{"formula": "1T-vanadium diselenide", "case": "fixed PtSe2 cell", "xc": "r2SCAN+rVV10", "remark": "doubtful: it relaxed to a cell whose proportions differ from the given one's by over 8%", "density of states within about 0.2 eV of the Fermi level [states/eV per atom]": 0.837, "mean Fermi velocity [10⁵ m/s]": 2.523, "spin polarisation near the Fermi level [%]": 80.13, "largest spin moment on one atom [μB]": 1.523}
{"formula": "ordered Sn0.1Ge0.9", "sg": "Imm2", "case": "+1.6% [001] uniaxial strain, lateral dimensions fixed", "xc": "DFT-LDA", "density of states within about 0.2 eV of the Fermi level [states/eV per atom]": 0.033, "energy relative to the unstrained cell [meV/atom]": 2.067, "uniaxial stress, positive in tension [GPa]": 1.707}
{"formula": "AlRu", "sg": "Pm-3m", "case": "fixed ZrRu cell", "xc": "RPBE", "density of states within about 0.2 eV of the Fermi level [states/eV per atom]": 1.183, "mean Fermi velocity [10⁵ m/s]": 3.968}
{"formula": "HfTa2TiSi4", "sg": "Pmmm", "case": "at a pressure of 20 GPa", "xc": "GGA-PBEsol", "density of states within about 0.2 eV of the Fermi level [states/eV per atom]": 0.454}
{"formula": "Pb3Si", "sg": "R3m", "xc": "TPSS", "density of states within about 0.2 eV of the Fermi level [states/eV per atom]": 0.268, "mean Fermi velocity [10⁵ m/s]": 6.034}
{"formula": "ReWS2Se2", "sg": "P3m1", "xc": "SCAN", "density of states within about 0.2 eV of the Fermi level [states/eV per atom]": 0.451}
{"formula": "BiRuO3", "sg": "R3c", "case": "under biaxial strain of +1.6% in the (0001) plane", "xc": "GGA-PBE", "density of states within about 0.2 eV of the Fermi level [states/eV per atom]": 0.706, "energy relative to the unstrained cell [meV/atom]": 5.965, "mean in-plane stress, positive in tension [GPa]": 5.044}
{"formula": "SrCaTa2O6", "sg": "Imm2", "case": "under biaxial strain of -3.6% in the (001) plane", "xc": "DFT-LDA", "density of states within about 0.2 eV of the Fermi level [states/eV per atom]": 0.275}
{"formula": "NbAg", "sg": "R-3m", "xc": "GGA-PBE", "density of states within about 0.2 eV of the Fermi level [states/eV per atom]": 0.919, "mean Fermi velocity [10⁵ m/s]": 5.382, "energy relative to the Cmmm structure [meV/atom]": 35.09}
{"formula": "AuCuSn8", "sg": "C222", "case": "-2% [100] uniaxial strain", "xc": "optB88-vdW", "remark": "doubtful", "density of states within about 0.2 eV of the Fermi level [states/eV per atom]": 0.488}
{"formula": "Hf2Ti2VN5", "sg": "C2/m", "case": "under biaxial strain of +1% in the (001) plane", "xc": "GGA-PBEsol", "density of states within about 0.2 eV of the Fermi level [states/eV per atom]": 0.397, "energy relative to the unstrained cell [meV/atom]": 3.602, "mean in-plane stress, positive in tension [GPa]": 5.832}
{"formula": "ZrMoN2", "sg": "P-3m1", "xc": "r²SCAN", "density of states within about 0.2 eV of the Fermi level [states/eV per atom]": 0.304, "mean Fermi velocity [10⁵ m/s]": 3.635}
{"formula": "AgIn", "sg": "Pm", "case": "under biaxial strain of +1.6% in the (001) plane", "xc": "DFT-LDA", "density of states within about 0.2 eV of the Fermi level [states/eV per atom]": 0.318}
{"formula": "TaAg3", "sg": "Pm-3m", "case": "+3% [111] uniaxial strain", "xc": "DFT-LDA", "density of states within about 0.2 eV of the Fermi level [states/eV per atom]": 1.918}
{"formula": "BaCo2CN", "sg": "Fmmm", "xc": "GGA-PBE", "density of states within about 0.2 eV of the Fermi level [states/eV per atom]": 0.555}
{"formula": "TiNiGeSi", "sg": "Pmn21", "xc": "GGA-PBE", "density of states within about 0.2 eV of the Fermi level [states/eV per atom]": 0.341}
{"formula": "TaHfWC3", "sg": "I4mm", "xc": "rev-vdW-DF2", "density of states within about 0.2 eV of the Fermi level [states/eV per atom]": 0.349}
{"formula": "Nb4IrCu3", "sg": "P4/mmm", "xc": "RPBE", "density of states within about 0.2 eV of the Fermi level [states/eV per atom]": 0.790}
{"formula": "TbTe (terbium monotelluride)", "sg": "P-6m2", "case": "fixed ZrTe cell", "xc": "GGA-PBE", "density of states within about 0.2 eV of the Fermi level [states/eV per atom]": 3.200, "mean Fermi velocity [10⁵ m/s]": 0.841, "spin polarisation near the Fermi level [%]": -72.04, "largest spin moment on one atom [μB]": 5.862}
{"formula": "Ba2ZrMoO6", "sg": "Fm-3m", "xc": "PW91", "density of states within about 0.2 eV of the Fermi level [states/eV per atom]": 0.392, "spin polarisation near the Fermi level [%]": 32.96}
{"formula": "TaSiC2", "sg": "R3m", "xc": "revTPSS", "density of states within about 0.2 eV of the Fermi level [states/eV per atom]": 0.382, "mean Fermi velocity [10⁵ m/s]": 3.666}
{"formula": "hcp zinc", "case": "at a pressure of 4 GPa", "xc": "vdW-DF-cx", "density of states within about 0.2 eV of the Fermi level [states/eV per atom]": 0.166, "mean Fermi velocity [10⁵ m/s]": 14.87}
{"formula": "ordered Hf1.5Zr0.5N", "sg": "Amm2", "xc": "PW91", "density of states within about 0.2 eV of the Fermi level [states/eV per atom]": 0.441}
{"formula": "Ni2ZnSi", "sg": "Fm-3m", "case": "on the lattice of Ni2ZnGe", "xc": "r²SCAN", "density of states within about 0.2 eV of the Fermi level [states/eV per atom]": 0.444, "mean Fermi velocity [10⁵ m/s]": 6.897, "shear modulus (Hill average) [GPa]": 39.94, "Young's modulus (Hill average) [GPa]": 110.0, "elastic constant C11 [GPa]": 173.2, "elastic constant C12 [GPa]": 136.3}